Calculated properties

With r2SCAN, we obtain for a defect pair of a nitrogen-on-oxygen substitution and a nitrogen-on-oxygen substitution in ZrSiO4 (zirconium silicate) (No. 141) (defect charge of 0) a Bader partial charge q on one oxygen atom lying 5.5 Å from the defect center of -1.48 e and a Bader partial charge q on one zirconium atom lying 5.7 Å from the defect center of 2.75 e.

With r2SCAN, we obtain for Ru (ruthenium) (No. 225) ([100] compression with full transverse and shear relaxation) (remark: run without spin, though a magnetic state lies lower at the highest stress) a transverse strain ε_[010] under an applied compressive strain of 0.8% of 0.3 %, a transverse strain ε_[010] under an applied compressive strain of 2% of 0.7 %, a transverse strain ε_[010] under an applied compressive strain of 4% of 1.4 %, a transverse strain ε_[010] under an applied compressive strain of 6% of 2.1 % and a transverse strain ε_[010] under an applied compressive strain of 8% of 2.9 %.

With r2SCAN, we obtain for an additional H atom in a-Ta4N (most stable site in one supercell, with Ta atoms at 1.92, 1.99 and 2.00 Å) (remark: a learned potential made the glass) a H Bader charge of -0.59 e, an approximate partial volume of H of 1.8 Å3 and a largest displacement magnitude among host atoms (on Ta) of 0.06 angstrom.

Calculations on an O atom (bonded to 1 Ga and 3 Zn; 3.54 Å from the defect) at an O vacancy holding one H (charge -1; as H on metal; the missing O was bonded to 1 Ga and 3 Zn; nearest metals Zn at 1.8 Å, Zn at 1.9 Å, Zn at 1.9 Å, Ga at 2.3 Å and Zn at 3.2 Å) in a-Ga-Zn-O (cation ratio Ga:Zn = 1:2) with r2SCAN (remark: such values missed their lab check; a learned potential made the glass; metals trap two of the electrons, and in HSE06 such forms are almost never as stable as charge +1) yield a ¹⁷O quadrupolar coupling constant C_Q of -2.33 MHz and an asymmetry η_Q of the quadrupole coupling tensor of 0.71.

With RPBE//r2SCAN+rVV10, we obtain for the reaction O-H* + O-SiH3* → (O)2SiH2* + H2 (later ligand exchange; following O-H* + SiH3(NiPr2) → O-SiH3* + HNiPr2; the grafted Si is bonded to one O of the surface) on Si(100)-(2×1), with one OH and one H on each dimer, and every OH on the same side of the row (1.18 nm² cell) (remark: not checked against measurements; may be largely strain) an energy of the separated products relative to the initial state of -0.55 eV, a reaction energy to the adsorbed products, before desorption of -0.51 eV and a ΔE for desorption of the volatile product of -0.04 eV.

Calculations on the short-circuited Ag/PbTiO3/Ag heterostructure (tetragonal P4mm film, all layers (001)-oriented) (16 cation planes thick, ending in TiO2 below and PbO above, fcc Ag strained to fit the film, abrupt single-domain model, polarized toward the top interface) with TASK on r2SCAN+rVV10 geometries (remark: not checked against measurements; the electrode is strained by up to 5.0%; sensitive to the k-mesh; a band edge is near the Fermi level in r2SCAN+rVV10, so carriers may spill into the film) yield an internal electric field along the film normal (positive along the polarization) of -3.6 MV/cm.

Calculations on Ge dangling-bond defect of the Ge_2O≡Ge type near the interface of HfO2 on Ge(001) (0.4 Å into the Ge from interface 2, the lower (001) face of Ge against HfO2, total charge +1, reaction: Ge-H → bare Ge + H in a nearby bond) with r2SCAN + harmonic transition-state theory (remark: one path at one site in one model; a route with other bond changes is lower; more than one step, with one saddle converged; a carrier stays in the bands, so the reacting atoms have another charge; only H's modes are counted; no tunnelling; not checked against measurements) yield a forward H/D kinetic isotope effect at 125 °C of 1.9, a forward H/D kinetic isotope effect at 400 °C of 1.6, a hydrogen-to-deuterium isotope effect on the backward reaction rate at 125 °C of 1.6 and a hydrogen-to-deuterium isotope effect on the backward reaction rate at 400 °C of 1.5.

Calculations on the reaction O(surface) + 1/2 S2(g) → S(surface) + 1/2 O2(g) on initially bare bixbyite Y2O3(111), after replacing 4.6 O per nm² by S (1.94 nm² cell) with RPBE//r2SCAN+rVV10 (remark: not checked against measurements; a rebuilt layer, which a real surface needn't reach) yield a mean ΔE_rxn from zero up to this coverage of 1.71 eV.

Calculations on a free-standing 1.07 nm thick (11-20) film of Al3Ir (P63/mmc) (5 atomic layers, 300 K, current along [0001]) with PBEsol on rescaled r2SCAN geometries (remark: not checked against measurements) yield a G_ball/W of 3.58 G₀/nm, a conductance per unit cross-section in the ballistic limit of 0.260 ×10¹⁵ S/m², a ballistic conductance per unit area normalised by its bulk value of 0.663 and a relative conductivity σ/σ_bulk (constant-τ approximation, same τ for both) of 0.504.

With HSE06 ΔSCF on r2SCAN geometries, we obtain for a phosphorus vacancy defect in GaP (gallium phosphide) (charge -3, atom: Ga with 3 P at 2.42 to 2.57 Å and 2 Ga at 2.84 Å, 1.8 Å from the defect) (remark: such values missed their lab check, which had only other elements; metastable, as the same atoms form a lower defect; one k-point can split like atoms by about 0.3 eV) a Ga 2p core-level shift relative to the perfect crystal of -1.67 eV.

Calculations on a vanadium-on-aluminum substitution in AlN (aluminum nitride) (charge -1, spin 3/2, about C1 symmetry, nucleus: Al with 4 N at 1.84 to 1.91 Å, 3.14 Å from the atom with the most spin) with r2SCAN on HSE06 geometries (remark: the isotropic part lacks core polarization) yield an a_iso(²⁷Al) of 6.25 MHz and a ²⁷Al anisotropic hyperfine constant b (A∥ = a + 2b) of 0.47 MHz.

Calculations on an Al atom (in C2H6Al; bonded to 2 C, and to 3 Co of the surface) of the adsorbed product of the step AlMe3 → AlMe2* + Me* on bare Co(0001) slab (coverage 1.19 × 10¹⁴ cm⁻²) with r2SCAN ΔSCF on r2SCAN+rVV10 geometries (remark: not checked against measurements; the product may have lower forms) yield a core-level Al 2p3/2 binding-energy shift (relative to Al bonded to 3 C in gaseous AlMe3, after adding the adsorbate-free surface's work function) of -2.14 eV, an initial-state part of the Al 2p3/2 shift (relative to Al bonded to 3 C in gaseous AlMe3, after adding the adsorbate-free surface's work function) of 1.09 eV and a final-state (screening) part of the Al 2p3/2 shift (relative to Al bonded to 3 C in gaseous AlMe3, after adding the adsorbate-free surface's work function) of -3.23 eV.

Calculations on the band of the O-H stretch of OH bonded to two Hf (3 modes per cell) at the reacting site before the step O-H* + MoO2Cl2 → O-MoO2Cl* + HCl on hydroxylated m-HfO2(001) (7.6 μ-OH per nm²) (1.1 nm² supercell) with PBEsol (remark: not checked against measurements) yield an IR band intensity per simulation cell (electric field along the surface normal) of 31 km/mol.

Calculations on the ligand transfer F* + SiCl4 → Cl* + SiFCl3, which hands Cl to a top Al atom (originally bonded to 5 F; already with 1 Cl in place of as many F) on α-AlF3(01-12), 5c site (surface unit cell of 1.92 nm²) with ωB97M-V//r2SCAN+rVV10 (remark: r2SCAN+rVV10 missed its lab check on barriers; a more strongly bound state lies off this path; other bonds change too; the barrier may be largely the molecule's release from another site; the ligand ends on another atom) yield an E_a,overall (largest rise from any state to a later one, incl. desorption) of 0.47 eV.

Calculations on an antiparallel MgBr2/GaSe heterobilayer with AbbA BaC stacking (MgBr2 on top) (stacking notation starts at the bottom, capitals mark anions, common in-plane lattice imposed on the layers) with r2SCAN+rVV10 (remark: not checked against measurements) yield a d_int (distance between the layers' facing atomic planes) of 3.342 angstrom, an electrostatic potential of the top vacuum region relative to the bottom one of 96.0 mV, a rigid-layer shear mode frequency of 13.3 1/cm, a rigid-layer LBM frequency of 27.9 1/cm and a bottom-to-top interlayer electron transfer Δn of -2.32 ×10¹² cm⁻².

With PBEsol, we obtain for hafnium atoms randomly occupying tantalum lattice sites in Ta (tantalum) (No. 229) (N_defects/N_sites = 3.0/100) a density of 17.0 g cm⁻³ and a volumetric strain with respect to the ideal crystal with an equal number of sites (error bar of at least 0.5 percentage points) of 0.5 %.

Calculations on gaseous HfF4(NCMe) (name: (acetonitrile)tetrafluorohafnium) with binary-encounter-Bethe (BEB) theory on G0W0 levels//ωB97X-D3(BJ) (remark: not checked against measurements) yield a peak value of the total electron ionisation cross-section Q_ion of 14.4 Å² and an electron kinetic energy at the ionisation cross-section peak (E_peak) of 102 eV.

With PBEsol, we obtain for (Ca, Hf) co-doped layered hexagonal AlN with 8.33% Ca and 8.33% Hf on the cation sites, layers held flat (Al40Ca4Hf4N48 SQS supercell, one configuration, coherent with wurtzite (0001) at -1% biaxial strain) (remark: not checked against measurements) a cell parameter a of 3.178 angstrom and a c lattice parameter of 4.582 angstrom.

Calculations on interstitial N next to a vacancy of Al in Al3V (I4/mmm) (vacancy on the 2b Al site, D022 structure) with LAK + defect scattering theory (remark: not checked against measurements; only the initial slope, as a whole at.% may add far less; may not be converged with the cell's size; may not be converged with the k-points) yield an average residual resistivity per at.% over crystal directions, dilute limit of 73.9 μΩ cm per at.%.

With HSE06, we obtain for an O vacancy near the interface of orthorhombic Hf0.5Zr0.5O2(100) on amorphous Al2O3 (2.1 Å into orthorhombic Hf0.5Zr0.5O2 from interface 1, site bonded to 2 Hf + 1 Zr) (remark: one site in one model; this method missed its lab check) a vertical +2→+1 CTL above the VBM of o-Hf0.5Zr0.5O2 of 5.28 eV, a structural relaxation energy after vertical charging, q = +2 to q = +1 of 1.17 eV, a vertical +1→+2 CTL above the VBM of o-Hf0.5Zr0.5O2 of 2.85 eV, a structural relaxation energy after vertical charging, q = +1 to q = +2 of 1.26 eV and an offset ΔQ of the potential energy minima in the configuration coordinate diagram, +2/+1 of 3.6 amu^½ Å.

With r2SCAN with a full core hole, we obtain for an O atom (of a hydroxyl; neighbours In at 2.09 Å (which has 6 O), Ga at 2.15 Å (5 O), In at 2.29 Å (6 O); H at 0.978 Å; 0.98 Å from the defect) at interstitial H (charge +1; as a hydroxyl; nearest metals Ga at 2.5 Å, In at 2.6 Å, Ga at 2.7 Å, In at 2.9 Å and Ga at 2.9 Å) in non-crystalline In–Ga–Zn oxide with [In]:[Ga]:[Zn] = 2:3:1 (remark: such values missed their lab check; a learned potential made the glass) an oxygen K-edge absorption threshold shift ΔE relative to the same atom in the absence of the defect of 1.52 eV and an O K-edge XANES centroid shift (same atom, with defect minus without) of 1.15 eV.

With HSE06, we obtain for interstitial H near the interface of Si3N4 on GaN(1-100) (5.8 Å into the GaN from interface 2, bonded to 1 Ga + 1 N at charge +1, bonded to 3 Ga at charge -1) (remark: one site in one model) a net spin magnetic moment in charge state -1 of 0.00 μ_B, a shortest bond length of the H atom, to Ga, charge state -1 of 1.824 angstrom and an intrinsic atomic orbital (IAO) partial charge of H in charge state -1 of -0.25 e.

With HSE06 ΔSCF on r2SCAN geometries, we obtain for a Ga atom (with a share of the trapped electrons; neighbours O at 1.86, 1.89 and 1.90 Å; nearest metal Ga at 2.35 Å; 1.77 Å from the defect) at an O vacancy holding one H (charge -1; as H on metal; the missing O was bonded to 3 Ga; nearest metals Ga at 1.8 Å, Ga at 1.8 Å, Ga at 1.9 Å, Zn at 3.6 Å and Ga at 3.6 Å) in amorphous Ga-Zn oxide (Ga:Zn = 5:1) (remark: not checked against measurements; a learned potential made the glass; metals trap two of the electrons; without the cell's charged background, about 0.2 eV higher per unit of positive charge) a XPS chemical shift ΔE_b of the Ga 2p level relative to its mean in the defect-free film of -0.96 eV.

Calculations on a defect pair of a substitutional carbon dopant and a substitutional bismuth dopant in Ge (germanium) (at the measured lattice, charge 0, spin 1/2, about C3v symmetry, nucleus: Ge with 4 Ge at 2.45 Å, 10.5 Å from the atom with the most spin, mean of 3 alike) with PBEsol on HSE06 geometries (remark: the isotropic part lacks core polarization) yield an isotropic ⁷³Ge hyperfine constant of -9.05 MHz and a ⁷³Ge axial hyperfine parameter b (defined by A∥ = a + 2b) of -0.17 MHz.

With r2SCAN+rVV10, we obtain for tin-doped o-HfO2 (Pbcn), dopant content 6.25% of cation sites (coherent with the (001) plane of the polar phase at +2% biaxial strain, in its own most stable orientation, one SQS supercell (Hf30Sn2O64)) a mean Bader charge on Sn atoms of 2.59 e, a mean Bader charge on Hf atoms of 2.75 e and a mean Bader charge on O atoms of -1.37 e.

Calculations on the aqueous conversion of [NiBr2(H2O)4] (octahedral, triplet) to [NiBr2(H2O)3] (square pyramidal, triplet) (balanced by liquid water) with r2SCAN-D4/SMD//B3LYP-D4 with no outer waters (remark: not checked against measurements) yield a standard free energy change ΔG° at 25 °C of 21.0 kJ mol⁻¹.

Calculations on a supported Sn_3 cluster on bare RuO2(110) (non-reacted adsorption configuration) with PBEsol (remark: the same calculation in r2SCAN+rVV10 missed its lab check; the slab's magnetism may be an artefact) yield an E(heaped or upright) − E(flat-lying) of 1.89 eV.

With r2SCAN+rVV10, we obtain for a shorted capacitor of wurtzite AlN (0001) between Pt(111) electrodes (8 cation planes thick, fcc Pt strained to fit the film, abrupt single-domain model, with 1/3 N removed and 1/3 O added for each outermost cation at its top interface, polarized away from the top interface, at the interface that the polarization points away from) (remark: not checked against measurements; an electrode reconstructed) a d(outermost film cations–first electrode plane) of 2.80 angstrom, an out-of-plane buckling of the electrode's atomic layer adjacent to the film of 0.36 angstrom, an electrode Bader charge (half nearest the interface) of 0.41 e/nm², a mean Bader charge on the outermost nitrogen atoms of the film of -1.99 e, a mean Bader charge on the outermost oxygen atoms of the film of -1.68 e and a maximum N–cation rumpling at the film's termination (positive for N outward) of 0.53 angstrom.

With PBEsol, we obtain for Al-Ta co-doped m-HfO2 (P21/c), 6.25 cat% Al and 6.25 cat% Ta (coherent with the (001) plane of the polar phase at 0% biaxial strain, in its own most stable orientation, one SQS supercell (Hf28Al2Ta2O64)) (remark: not checked against measurements) an energy relative to the polar orthorhombic Pca2_1 film of -45.6 meV per formula unit.

Calculations on a beryllium-on-tungsten substitution in W2C (ditungsten carbide) (No. 162) (rich limits from the elemental reference phases or the onset of spontaneous vacancy formation, neglecting secondary compound phases) with optB86b-vdW on r2SCAN geometries (remark: not checked against measurements) yield a heat of solution of bulk beryllium at the W-rich limit of 0.77 eV and a heat of solution of bulk beryllium at the C-rich limit of 0.69 eV.

With CCSD(T)//ωB97X-D3(BJ), we obtain for the gas-phase ion-pair formation e⁻ + SiMe2Ph → SiMePh⁺ + CH3⁻ + e⁻ (remark: not checked against measurements) a 0 K thermochemical threshold energy of 10.07 eV.

Calculations on the aqueous cleavage of the Si-O bond of Si(OH)2F-OH by H2F3⁻ (3 further explicit waters, etchant at 1 mol/L, associative path) with PBE0-D3(BJ)/SMD//B3LYP-D4 (remark: this method missed its lab check) yield a free energy of the product complex with respect to the isolated reactants at 25 °C of -13.8 kJ mol⁻¹.